Formula, Space group, Case, Functional, Theoretical band gap [eV], observed
Ba2O(100) surface, P4/nmm, 12.6-Å-thick slab, HSE, 0.00, -
ordered Rb0.25K0.75Cl2, P1, -, evGW0@r2SCAN, 5.80, -
ordered GaTe0.5Se0.25S0.25, Pm, -, r2SCAN+D3(BJ), 0.69, -
Y8CoIr3Pd2, Pm, -, vdW-DF-C09, 0.00, -
α2-trititanium aluminide(10-11) surface, -, 16.8-Å-thick slab, HSE, 0.00, "bulk Ti3Al (P63/mmc): band gap 0 eV (metallic, no gap)"
Tl2HgBr4(001) surface, C2/m, 7.7-Å-thick slab, HSEsol, 3.43, -
In6AsP5, P31m, -, r²SCAN, 0.93, -
NaBaSrO6At, F-43m, -, HSE, 2.94, -